## tetragonal Zr2PdAl (space group No. 123), (110) surface, 6.4 Å thick film
r2SCAN+D3(BJ) results
density of states within about 0.2 eV of the Fermi energy: 0.738 states/eV per atom

## cubic Y2RuCo (space group No. 225), (110) surface, 7.1 Å thick film
HSE06 results
density of states within about 0.2 eV of the Fermi energy: 0.584 states/eV per atom
electron spin polarization in an energy window around EF: -30.42 %
highest spin magnetic moment among all atomic sites: 1.789 Bohr magnetons